Relaxed structures from a DFT study of these cases:
- O on C's site with added H near the interface of nitrided SiO2 on the polar faces of 4H-SiC
- O on C's site near the interface of nitrided SiO2 on the polar faces of 4H-SiC

They can include metastable forms and reference structures, such as a clean host or a free molecule. Learned potentials proposed many of the starting structures, and made any amorphous part.

A periodic cell (C82H4N13O63Si122, charge +1), relaxed in r2SCAN:
284
Lattice="11.0972 0 0 -0.4268 11.089 0 -0.4669 -0.38 26.8402" pbc="T T T"
C 7.966 0.713 0.533
C 2.009 2.071 0.71
C 3.27 7.299 0.693
C 0.192 7.962 0.68
C 10.112 2.952 0.785
C 6.326 6.525 0.752
N 4.985 1.387 0.926
C 1.201 5.075 0.855
N 8.357 8.799 0.886
N 5.385 9.58 0.872
N 2.432 10.262 0.946
N 10.526 10.983 0.894
N 7.077 3.619 0.969
N 4.174 4.292 0.982
N 9.235 5.838 1.005
Si 7.085 10.021 1.244
Si 1.558 0.338 1.348
Si 9.706 1.149 1.286
Si 6.663 1.913 1.339
Si 5.011 7.863 1.273
Si 1.977 8.563 1.326
Si 10.029 9.3 1.283
Si 3.737 2.596 1.359
Si 0.747 3.35 1.405
Si 8.761 4.148 1.418
Si 5.825 4.787 1.432
Si 2.927 5.527 1.423
Si 8.033 7.088 1.397
Si 4.12 10.771 1.36
Si -0.173 6.264 1.457
C 1.553 0.394 3.249
C 9.655 1.147 3.192
C 6.689 1.867 3.236
C 4.979 7.782 3.196
C 1.977 8.512 3.232
C 10.108 9.25 3.205
C 7.11 10.039 3.181
C 3.691 2.596 3.268
C 0.728 3.357 3.273
C 8.815 4.102 3.291
C 5.839 4.836 3.301
C 2.865 5.577 3.296
C -0.132 6.303 3.314
C 7.965 7.068 3.276
C 4.121 10.746 3.26
Si 0.263 1.634 3.838
Si 8.819 10.5 3.828
Si 6.261 0.152 3.872
Si 3.261 0.876 3.896
Si 8.384 2.369 3.872
Si 5.409 3.098 3.892
Si 2.435 3.842 3.904
Si 10.53 4.578 3.91
Si 7.541 5.339 3.913
Si 4.569 6.072 3.9
Si 1.577 6.803 3.907
Si 9.674 7.548 3.896
Si 6.685 8.307 3.853
Si 3.698 9.014 3.86
Si 0.702 9.75 3.857
C 0.246 1.649 5.719
C 8.822 10.492 5.741
C 6.262 0.146 5.779
C 3.243 0.867 5.838
C 8.385 2.369 5.769
C 5.411 3.095 5.785
C 2.431 3.846 5.793
C 10.536 4.589 5.797
C 7.543 5.332 5.799
C 4.571 6.068 5.792
C 1.58 6.818 5.808
C 9.677 7.545 5.787
C 6.686 8.288 5.768
C 3.707 9.008 5.774
C 0.706 9.756 5.779
Si 1.484 0.412 6.282
Si 9.648 1.13 6.364
Si 6.689 1.868 6.409
Si 3.709 2.611 6.403
Si 0.717 3.356 6.388
Si 8.821 4.097 6.398
Si 5.84 4.825 6.415
Si 2.867 5.577 6.41
Si -0.134 6.321 6.409
Si 7.97 7.054 6.412
Si 4.992 7.783 6.416
Si 2.01 8.544 6.425
Si 10.095 9.261 6.39
Si 7.121 10.002 6.397
Si 4.143 10.716 6.421
O 1.146 0.563 8.008
C 9.634 1.125 8.255
C 6.7 1.868 8.303
C 3.722 2.578 8.279
C 0.736 3.321 8.278
C 8.829 4.098 8.274
C 5.846 4.809 8.307
C 2.876 5.568 8.293
C -0.119 6.325 8.29
C 7.992 7.043 8.309
C 5.011 7.762 8.314
C 2.022 8.579 8.338
C 10.141 9.271 8.289
C 7.172 9.983 8.295
C 4.27 10.68 8.307
Si 10.865 -0.093 8.889
Si 7.962 0.63 8.934
Si 5.017 1.346 8.942
Si 2.04 2.078 8.892
Si 10.082 2.846 8.863
Si 7.135 3.59 8.937
Si 1.167 5.095 8.893
Si 9.279 5.809 8.934
Si 6.284 6.53 8.948
Si 8.433 8.763 8.941
Si 4.143 4.322 8.95
Si 3.309 7.277 8.971
Si 0.317 8.04 8.968
Si 5.503 9.458 8.953
H 2.74 0.503 9.123
Si 2.695 10.152 9.124
C 2.031 2.042 10.739
C 10.091 2.83 10.711
C -0.069 -0.102 10.781
C 8.003 0.62 10.83
C 5.002 1.338 10.838
C 7.147 3.583 10.831
C 1.176 5.091 10.753
C 9.286 5.791 10.835
C 6.292 6.527 10.843
C 8.442 8.767 10.833
C 4.155 4.305 10.855
C 3.302 7.245 10.875
C 0.308 8.007 10.872
C 5.453 9.461 10.858
C 2.488 10.16 10.973
Si 0.73 3.324 11.16
Si 9.727 1.139 11.429
Si 8.873 4.056 11.444
Si 8.007 7.035 11.445
Si 1.62 0.363 11.516
Si 6.714 1.859 11.451
Si 3.716 2.576 11.463
Si 5.877 4.805 11.486
Si 2.858 5.515 11.503
Si -0.108 6.261 11.5
Si 5.011 7.731 11.511
Si 2.011 8.445 11.547
Si 10.146 9.267 11.473
Si 7.15 9.985 11.472
Si 4.196 10.7 11.521
C 0.751 3.311 12.882
C 9.748 1.153 13.325
C 6.702 1.867 13.318
C 8.017 7.045 13.306
C 3.702 2.588 13.37
C 8.917 4.037 13.359
C 5.919 4.815 13.396
C 2.841 5.482 13.438
C 4.99 7.705 13.428
C 1.988 8.45 13.413
C 10.138 9.304 13.382
C 7.136 9.994 13.356
C 4.173 10.692 13.394
C 1.612 0.394 13.497
C -0.111 6.236 13.452
Si 0.377 1.821 13.906
Si 8.426 2.344 13.928
Si 2.229 3.716 13.9
Si -0.359 4.366 13.913
Si 7.678 5.317 13.934
Si 6.287 0.146 13.978
Si 3.358 0.869 14.025
Si 5.44 3.112 14
Si 9.695 7.571 13.966
Si 6.721 8.248 13.988
Si 3.708 8.959 13.964
Si 8.829 10.541 13.956
Si 4.569 5.945 14.066
Si 1.582 6.705 14.115
Si 0.739 9.72 14.093
C 0.749 3.279 15.203
O 7.965 5.444 15.545
H 6.731 8.242 15.468
O 3.661 0.958 15.647
O 8.422 2.183 15.565
O 3.509 8.919 15.584
O 8.586 10.737 15.589
N 6.333 0.406 15.714
O 4.566 5.67 15.703
N 9.519 7.772 15.673
N 5.391 3.095 15.757
N 0.754 9.413 15.835
N 1.646 6.772 15.885
Si 7.957 0.752 16.214
Si 5.08 1.458 16.315
H 0.734 3.25 16.292
Si 2.15 8.415 16.32
Si 8.996 6.316 16.443
Si 5.024 4.488 16.745
O 10.365 5.436 16.706
Si -0.612 8.77 16.716
Si 0.617 6.241 17.202
O 6.135 5.167 17.72
O 0.035 7.673 17.736
O 7.95 0.876 17.79
O 3.918 3.924 17.828
O 8.226 6.776 17.756
O 2.603 8.394 17.845
O 9.767 9.687 17.836
O 4.924 1.519 17.927
Si 6.877 6.353 18.531
O 1.162 5.643 18.626
O 5.953 7.676 18.686
O 0.277 0.65 18.838
Si 3.998 2.588 18.762
O 2.52 1.978 18.963
Si 10.012 10.465 19.231
Si 7.628 0.383 19.29
O 6.029 10.344 19.314
Si 2.473 8.846 19.377
O 2.069 10.411 19.363
Si 1.724 0.732 19.573
Si 5.539 8.84 19.74
O 9.001 -0.261 19.805
O 7.437 5.818 19.941
Si 0.684 6.37 20.041
O 3.952 8.782 20.011
O 7.414 1.732 20.149
O 10.142 6.218 20.125
O 1.435 7.829 20.109
O 4.621 2.824 20.224
O -0.374 9.799 20.565
Si 8.804 5.525 20.759
O 8.923 3.897 20.869
O 6.243 8.451 21.136
O 1.427 0.851 21.176
Si 7.917 2.713 21.349
O 1.192 5.641 21.401
Si 5.121 2.625 21.745
Si 0.208 10.666 21.832
O 6.544 3.385 21.912
O 5.418 1.076 22.144
O 8.568 6.143 22.225
O 7.579 10.441 22.166
O 8.653 1.845 22.507
Si 6.597 9.212 22.5
O 10.521 0.043 22.771
O 3.979 3.132 22.757
O 1.252 9.894 22.805
Si 8.968 0.334 23.001
Si 1.29 5.785 23.002
O 5.29 9.807 23.236
O 2.347 6.925 23.444
Si 5.263 0.236 23.518
Si 7.718 6.621 23.491
O 7.326 8.174 23.456
O 1.822 4.379 23.569
O 6.385 5.715 23.664
O -0.103 6.141 23.731
O 3.704 0.227 23.869
Si 3.18 3.668 24.043
Si 2.024 10.357 24.159
O 8.622 0.02 24.573
O 4.581 7.325 24.718
O 6.126 0.867 24.762
O 4.193 4.685 24.793
Si 5.289 5.868 24.829
O 8.622 6.545 24.811
Si 2.982 7.53 24.792
O 2.561 9.063 24.944
O 1.492 0.134 25.127
O 2.645 2.536 25.073
Si 10.114 6.063 25.084
O -0.066 2.168 25.2
O 8.249 2.38 25.34
Si 7.585 0.874 25.493
O 9.97 4.481 25.457
Si 1.412 1.659 25.667
Si 9.718 2.922 25.802
O 2.507 6.706 26.121
O -0.3 7.156 26.115
O 6.128 5.864 26.209
H 0.784 4.711 26.605

A periodic cell (C82H4N13O63Si122, charge +3), relaxed in r2SCAN:
284
Lattice="11.0972 0 0 -0.4268 11.089 0 -0.4669 -0.38 26.8402" pbc="T T T"
C 7.984 0.707 0.53
C 2.027 2.061 0.698
C 6.345 6.509 0.729
C 3.286 7.282 0.667
C 0.212 7.947 0.679
C 10.133 2.943 0.777
C 1.225 5.052 0.845
N 5.007 1.377 0.922
N 8.384 8.793 0.896
N 5.403 9.569 0.851
N 2.453 10.25 0.936
N 10.542 10.962 0.911
N 7.097 3.606 0.972
N 4.196 4.281 0.972
N 9.253 5.82 0.999
Si 5.029 7.848 1.237
Si 7.095 10.02 1.213
Si 1.587 0.333 1.313
Si 9.721 1.15 1.267
Si 6.684 1.902 1.331
Si 3.757 2.588 1.336
Si 2.005 8.546 1.291
Si 10.045 9.29 1.26
Si 4.143 10.76 1.333
Si 0.766 3.328 1.397
Si 8.778 4.131 1.407
Si 5.845 4.776 1.417
Si 2.95 5.513 1.402
Si -0.149 6.235 1.424
Si 8.046 7.066 1.366
C 1.587 0.393 3.225
C 9.684 1.154 3.187
C 6.71 1.857 3.239
C 7.966 7.048 3.249
C 4.997 7.77 3.178
C 2.007 8.487 3.204
C 7.109 10.029 3.155
C 4.14 10.733 3.243
C 3.716 2.593 3.255
C 0.749 3.332 3.284
C 8.833 4.09 3.291
C 5.855 4.826 3.295
C 2.885 5.563 3.283
C -0.105 6.269 3.287
C 10.124 9.242 3.297
Si 0.299 1.612 3.846
Si 9.673 7.457 3.83
Si 6.695 8.295 3.833
Si 3.725 9 3.841
Si 0.792 9.755 3.788
Si 8.779 10.542 3.77
Si 6.27 0.146 3.864
Si 3.298 0.877 3.862
Si 8.402 2.364 3.876
Si 5.43 3.091 3.886
Si 2.458 3.832 3.895
Si 10.549 4.552 3.906
Si 7.551 5.321 3.907
Si 4.587 6.062 3.888
Si 1.597 6.779 3.884
C 9.681 7.494 5.736
Si 10.102 9.254 5.692
C 0.764 9.752 5.737
C 8.798 10.515 5.691
C 6.274 0.135 5.781
C 3.287 0.873 5.804
C 0.301 1.609 5.78
C 8.419 2.35 5.784
C 5.436 3.09 5.787
C 2.452 3.838 5.79
C 10.554 4.571 5.798
C 7.562 5.326 5.799
C 4.584 6.063 5.786
C 1.588 6.795 5.788
C 6.698 8.281 5.757
C 3.711 9.001 5.766
Si 1.579 0.387 6.258
Si 9.688 1.114 6.382
Si 6.71 1.858 6.414
Si 3.735 2.616 6.399
Si 0.746 3.352 6.393
Si 8.836 4.088 6.406
Si 5.856 4.824 6.416
Si 2.885 5.567 6.406
Si -0.114 6.303 6.407
Si 7.969 7.051 6.414
Si 4.999 7.778 6.411
Si 2.022 8.498 6.41
Si 7.116 9.987 6.4
Si 4.146 10.717 6.402
H 10.125 9.256 7.461
O 1.565 0.372 8.278
C 9.721 1.097 8.269
C 6.717 1.859 8.307
C 3.733 2.589 8.282
C 0.741 3.314 8.279
C 8.835 4.089 8.28
C 5.853 4.817 8.308
C 2.879 5.568 8.291
C -0.129 6.313 8.288
C 7.996 7.052 8.312
C 4.998 7.779 8.308
C 1.992 8.532 8.318
C 7.136 9.995 8.301
C 4.122 10.738 8.307
C 10.144 9.267 8.541
Si 2.066 2.183 8.93
Si 10.09 2.847 8.886
Si 1.173 5.103 8.906
Si 10.903 -0.091 9.043
Si 7.984 0.624 8.958
Si 5.014 1.37 8.96
Si 7.138 3.594 8.951
Si 4.154 4.342 8.964
Si 9.271 5.804 8.954
Si 6.278 6.544 8.958
Si 3.307 7.273 8.974
Si 0.32 7.984 9.033
Si 8.376 8.759 9.013
Si 5.43 9.486 8.965
Si 2.521 10.152 9.021
C 2.043 2.051 10.742
C 10.086 2.836 10.726
C 7.998 0.63 10.846
C 5.001 1.366 10.842
C 7.143 3.598 10.839
C 1.168 5.103 10.759
C 9.277 5.803 10.85
C 6.28 6.544 10.848
C -0.09 -0.081 10.878
C 4.15 4.327 10.862
C 3.285 7.271 10.871
C 0.293 8.003 10.908
C 8.408 8.776 10.879
C 5.419 9.486 10.856
C 2.421 10.233 10.871
Si 0.723 3.34 11.178
Si 9.704 1.161 11.486
Si 6.71 1.878 11.47
Si 3.723 2.602 11.489
Si 8.864 4.068 11.469
Si 5.872 4.822 11.505
Si 2.849 5.537 11.518
Si -0.119 6.262 11.537
Si 7.989 7.039 11.48
Si 4.994 7.749 11.523
Si 1.992 8.478 11.534
Si 10.121 9.265 11.528
Si 7.12 10.001 11.501
Si 4.161 10.733 11.495
Si 1.6 0.398 11.557
C 0.745 3.32 12.895
C 6.69 1.884 13.328
C 8.002 7.054 13.33
C 9.732 1.17 13.363
C 3.693 2.608 13.38
C 8.909 4.047 13.377
C 5.91 4.831 13.407
C 2.831 5.502 13.441
C 4.974 7.723 13.431
C 1.979 8.487 13.394
C 10.119 9.314 13.413
C 7.112 10.009 13.372
C 4.142 10.712 13.368
C 1.603 0.414 13.508
C -0.12 6.246 13.47
Si 0.366 1.837 13.933
Si 2.223 3.735 13.915
Si -0.366 4.379 13.937
Si 6.262 0.164 13.985
Si 3.345 0.889 14.036
Si 8.408 2.36 13.963
Si 5.43 3.13 14.021
Si 7.668 5.328 13.961
Si 9.68 7.579 13.998
Si 6.703 8.26 14.01
Si 3.693 8.982 13.962
Si 8.805 10.552 13.986
Si 4.559 5.961 14.083
Si 1.577 6.731 14.121
Si 0.727 9.737 14.111
C 0.749 3.292 15.218
H 6.706 8.255 15.488
O 3.644 0.972 15.649
O 8.394 2.192 15.592
O 7.964 5.448 15.564
O 3.494 8.952 15.576
O 8.556 10.744 15.609
N 6.304 0.416 15.715
O 4.554 5.681 15.71
N 9.504 7.782 15.695
N 5.377 3.109 15.768
N 0.745 9.427 15.84
N 1.65 6.799 15.881
Si 7.926 0.757 16.239
Si 5.06 1.472 16.331
H 0.734 3.266 16.306
Si 2.148 8.44 16.336
Si 8.997 6.319 16.468
O 10.378 5.446 16.692
Si -0.62 8.781 16.734
Si 5.015 4.503 16.766
Si 0.626 6.252 17.204
O 6.134 5.18 17.724
O 0.043 7.683 17.736
O 7.913 0.875 17.809
O 3.91 3.934 17.84
O 8.236 6.77 17.782
O 9.76 9.698 17.846
O 4.909 1.528 17.936
O 2.611 8.417 17.852
O 1.174 5.65 18.618
Si 6.88 6.353 18.555
O 5.963 7.68 18.704
O 0.29 0.649 18.846
Si 3.995 2.602 18.783
O 2.52 1.992 18.994
Si 10.015 10.474 19.244
Si 7.622 0.385 19.32
Si 2.48 8.853 19.395
O 6.029 10.343 19.351
O 2.083 10.419 19.386
Si 1.73 0.737 19.593
O 9.008 -0.243 19.817
Si 5.543 8.835 19.765
O 7.44 5.806 19.957
Si 0.693 6.369 20.04
O 3.956 8.771 20.029
O 10.153 6.211 20.12
O 1.437 7.829 20.11
O 7.415 1.737 20.173
O 4.644 2.84 20.23
O -0.371 9.794 20.57
Si 8.817 5.523 20.765
O 8.937 3.898 20.893
O 1.425 0.849 21.195
O 6.245 8.438 21.16
Si 7.931 2.716 21.369
O 1.206 5.634 21.395
Si 5.136 2.626 21.75
Si 0.214 10.654 21.839
O 6.559 3.38 21.945
O 5.416 1.073 22.15
O 8.591 6.16 22.227
O 7.578 10.443 22.177
O 8.675 1.843 22.523
Si 6.603 9.21 22.515
O 10.533 0.018 22.792
O 3.985 3.13 22.755
O 1.264 9.879 22.809
Si 8.982 0.326 23
Si 1.31 5.782 22.991
O 5.297 9.804 23.258
O 2.384 6.912 23.431
Si 5.265 0.234 23.521
Si 7.729 6.628 23.484
O 7.339 8.182 23.481
O 1.823 4.378 23.581
O 6.391 5.724 23.65
O -0.076 6.16 23.732
O 3.711 0.219 23.892
Si 3.188 3.668 24.035
Si 2.033 10.341 24.159
O 8.638 0.024 24.582
O 6.128 0.873 24.77
O 4.2 4.683 24.794
Si 5.302 5.858 24.817
O 8.627 6.53 24.814
O 4.598 7.321 24.765
Si 2.997 7.52 24.782
O 2.561 9.047 24.957
O 1.502 0.117 25.14
O 2.66 2.535 25.076
Si 10.125 6.064 25.065
O -0.056 2.158 25.195
O 8.256 2.391 25.349
Si 7.593 0.883 25.473
O 10.001 4.483 25.463
Si 1.427 1.652 25.643
Si 9.734 2.923 25.782
O 2.497 6.686 26.108
O -0.306 7.161 26.12
O 6.154 5.824 26.198
H 0.806 4.67 26.594

A periodic cell (C82H4N13O63Si122, net moment 1 μB), relaxed in r2SCAN:
284
Lattice="11.0972 0 0 -0.4268 11.089 0 -0.4669 -0.38 26.8402" pbc="T T T"
C 8.004 0.709 0.553
C 2.043 2.07 0.711
C 3.301 7.298 0.694
C 0.223 7.956 0.689
C 10.146 2.946 0.803
C 6.355 6.524 0.75
N 5.025 1.385 0.923
C 1.231 5.065 0.865
N 8.394 8.795 0.89
N 5.426 9.573 0.866
N 2.468 10.26 0.941
N 10.562 10.98 0.902
N 7.114 3.615 0.974
N 4.214 4.294 0.96
N 9.266 5.831 1.006
Si 9.748 1.143 1.317
Si 5.043 7.861 1.281
Si 2.009 8.56 1.335
Si 10.064 9.297 1.304
Si 7.123 10.014 1.261
Si 1.595 0.336 1.355
Si 6.7 1.911 1.355
Si 3.778 2.6 1.352
Si 0.779 3.34 1.431
Si 8.794 4.144 1.437
Si 5.86 4.786 1.432
Si 2.963 5.521 1.419
Si 8.062 7.083 1.4
Si 4.16 10.764 1.359
Si -0.143 6.257 1.469
C 1.602 0.396 3.244
C 9.705 1.14 3.227
C 6.731 1.864 3.246
C 3.735 2.607 3.249
C 5.006 7.782 3.198
C 2.005 8.509 3.233
C 10.145 9.249 3.218
C 7.15 10.035 3.19
C 4.165 10.738 3.245
C 0.762 3.342 3.302
C 8.849 4.096 3.304
C 5.873 4.838 3.299
C 2.902 5.569 3.281
C -0.104 6.296 3.317
C 7.989 7.064 3.269
Si 6.299 0.146 3.878
Si 3.322 0.884 3.865
Si 0.321 1.613 3.889
Si 8.428 2.362 3.897
Si 5.449 3.101 3.893
Si 2.473 3.84 3.908
Si 10.563 4.576 3.938
Si 7.573 5.338 3.922
Si 4.599 6.071 3.902
Si 1.611 6.789 3.901
Si 9.696 7.544 3.904
Si 6.712 8.303 3.862
Si 3.722 9.012 3.874
Si 0.742 9.76 3.872
Si 8.857 10.49 3.866
C 6.299 0.143 5.781
C 3.342 0.896 5.76
C 0.331 1.614 5.812
C 8.435 2.356 5.791
C 5.456 3.105 5.784
C 2.466 3.839 5.795
C 10.567 4.593 5.814
C 7.571 5.327 5.804
C 4.597 6.068 5.793
C 1.626 6.773 5.771
C 9.663 7.537 5.77
C 6.698 8.288 5.773
C 3.703 9.007 5.78
C 0.758 9.807 5.773
C 8.864 10.473 5.771
Si 1.654 0.406 6.3
Si 9.699 1.098 6.402
Si 6.725 1.865 6.413
Si 3.757 2.622 6.395
Si 0.745 3.361 6.401
Si 8.856 4.096 6.409
Si 5.869 4.834 6.418
Si 2.892 5.571 6.406
Si -0.102 6.377 6.44
Si 7.981 7.055 6.414
Si 4.993 7.795 6.413
Si 1.95 8.5 6.447
Si 7.152 9.999 6.406
Si 4.167 10.722 6.394
Si 10.176 9.22 6.451
H 0.32 8.051 7.076
O 1.963 0.472 8.115
C 9.64 1.125 8.282
C 6.697 1.875 8.306
C 3.748 2.624 8.282
C 0.745 3.297 8.286
C 8.826 4.089 8.287
C 5.85 4.827 8.312
C 2.874 5.577 8.295
C -0.14 6.262 8.324
C 7.975 7.039 8.316
C 4.996 7.78 8.313
C 10.064 9.271 8.348
C 7.119 9.997 8.308
C 4.168 10.743 8.304
C 2.042 8.565 8.354
Si 7.956 0.634 8.945
Si 5.008 1.383 8.937
Si 2.075 2.124 8.875
Si 10.081 2.835 8.876
Si 7.13 3.598 8.939
Si 4.15 4.349 8.948
Si 1.166 5.087 8.903
Si 9.263 5.799 8.946
Si 6.272 6.548 8.947
Si 0.284 8.029 8.881
Si 5.429 9.493 8.948
Si 3.295 7.296 8.968
Si 8.384 8.764 8.96
Si 2.519 10.223 8.96
Si 10.319 10.945 9.066
C 2.023 2.043 10.715
C 10.069 2.831 10.727
C 7.964 0.636 10.846
C 4.983 1.372 10.834
C 7.126 3.599 10.838
C 1.159 5.099 10.763
C 6.259 6.544 10.848
C 0.26 8.022 10.85
C 2.398 10.254 10.844
C -0.167 -0.104 10.918
C 4.134 4.326 10.859
C 9.255 5.801 10.85
C 3.267 7.272 10.873
C 8.386 8.771 10.855
C 5.396 9.487 10.853
Si 0.713 3.329 11.151
Si 1.556 0.391 11.511
Si 9.67 1.151 11.482
Si 6.685 1.879 11.456
Si 3.694 2.596 11.461
Si 8.852 4.067 11.451
Si 5.853 4.822 11.488
Si 2.834 5.54 11.5
Si -0.132 6.285 11.486
Si 7.971 7.042 11.457
Si 4.972 7.752 11.504
Si 1.955 8.493 11.478
Si 10.091 9.255 11.508
Si 7.102 9.999 11.473
Si 4.129 10.736 11.467
C 0.73 3.313 12.877
C 6.667 1.887 13.326
C 7.982 7.055 13.324
C 9.704 1.177 13.373
C 3.672 2.607 13.37
C 8.889 4.049 13.373
C 5.891 4.831 13.405
C 2.815 5.502 13.438
C 4.955 7.724 13.427
C 1.954 8.492 13.371
C 10.094 9.303 13.415
C 7.093 10.009 13.361
C 4.119 10.715 13.355
C 1.576 0.414 13.499
C -0.138 6.25 13.451
Si 0.344 1.837 13.915
Si 2.202 3.735 13.897
Si -0.381 4.381 13.902
Si 7.65 5.329 13.944
Si 3.668 8.985 13.934
Si 6.238 0.161 13.96
Si 3.316 0.887 14.014
Si 8.387 2.364 13.955
Si 5.405 3.129 14
Si 9.663 7.575 13.979
Si 6.683 8.263 13.992
Si 8.787 10.551 13.97
Si 4.54 5.965 14.068
Si 1.555 6.735 14.089
Si 0.702 9.739 14.083
C 0.729 3.301 15.201
H 6.692 8.256 15.473
O 3.619 0.971 15.639
O 8.36 2.197 15.595
O 7.944 5.445 15.561
O 3.473 8.952 15.559
O 8.531 10.738 15.605
N 6.279 0.41 15.705
O 4.542 5.688 15.711
N 9.494 7.769 15.692
N 5.352 3.107 15.761
N 0.725 9.431 15.833
N 1.626 6.802 15.871
Si 7.9 0.754 16.216
Si 5.036 1.467 16.305
H 0.712 3.282 16.29
Si 2.125 8.444 16.307
Si 8.981 6.312 16.453
Si 5 4.501 16.746
O 10.357 5.441 16.717
Si -0.631 8.774 16.716
Si 0.61 6.258 17.189
O 6.115 5.172 17.727
O 0.029 7.686 17.739
O 7.895 0.865 17.794
O 3.905 3.938 17.846
O 8.222 6.764 17.777
O 2.591 8.432 17.833
O 9.75 9.688 17.844
O 4.889 1.519 17.922
Si 6.869 6.344 18.543
O 1.164 5.658 18.614
O 5.955 7.674 18.71
O 0.279 0.648 18.832
Si 3.988 2.596 18.768
O 2.505 1.999 18.984
Si 10.006 10.471 19.231
Si 7.614 0.384 19.301
Si 2.465 8.859 19.372
O 6.022 10.339 19.352
O 2.076 10.428 19.389
Si 1.716 0.744 19.581
O 9.001 -0.239 19.806
Si 5.531 8.833 19.764
O 7.429 5.802 19.952
Si 0.681 6.378 20.031
O 3.941 8.772 20.011
O 10.14 6.214 20.117
O 1.426 7.84 20.1
O 7.408 1.737 20.156
O 4.63 2.809 20.226
O -0.379 9.808 20.568
Si 8.806 5.521 20.761
O 8.931 3.893 20.879
O 1.405 0.869 21.18
O 6.221 8.44 21.165
Si 7.921 2.712 21.357
O 1.191 5.654 21.393
Si 5.131 2.619 21.748
Si 0.207 10.672 21.837
O 6.549 3.389 21.917
O 5.444 1.076 22.162
O 8.581 6.15 22.224
O 7.589 10.428 22.166
O 8.655 1.836 22.509
Si 6.604 9.206 22.52
O 10.522 0.034 22.784
O 3.982 3.123 22.75
O 1.268 9.909 22.797
Si 8.968 0.325 23.01
Si 1.294 5.787 22.997
O 5.31 9.813 23.267
O 2.349 6.927 23.441
Si 5.284 0.244 23.544
O 1.832 4.378 23.55
Si 7.736 6.615 23.499
O 7.345 8.169 23.468
O 6.402 5.71 23.66
O -0.096 6.135 23.733
O 3.721 0.235 23.872
Si 3.187 3.668 24.036
Si 2.041 10.364 24.157
O 8.621 0.008 24.576
O 4.595 7.324 24.684
O 6.145 0.876 24.785
O 4.203 4.688 24.773
Si 5.301 5.868 24.823
O 8.64 6.532 24.816
Si 2.998 7.53 24.785
O 2.58 9.065 24.928
O 1.509 0.136 25.124
O 2.656 2.538 25.065
Si 10.133 6.055 25.099
O -0.047 2.162 25.206
O 8.28 2.369 25.352
Si 7.608 0.869 25.52
O 9.993 4.472 25.461
Si 1.431 1.659 25.678
Si 9.744 2.915 25.824
O 2.537 6.711 26.117
O -0.28 7.153 26.119
O 6.136 5.869 26.199
H 0.802 4.684 26.615
